DFT results

1. bare Ir(111), surface Ir atom (bonded to H and 9 Ir, and to N of the adsorbate; 0.3 Å above the adsorbate-free surface's top heavy atom) beside the adsorbed product of the step NH2* → NH* + H* (earlier: NH2 is adsorbed alone), coverage 0.98 per nm²: r2SCAN+rVV10 (remark: the product may have lower forms) Ir-H bond distance 1.58 Å, shortest Ir–Ir bond 2.68 Å, maximum bond distance r_max(Ir–Ir) 2.90 Å, Ir–N(ads) bond length 2.02 Å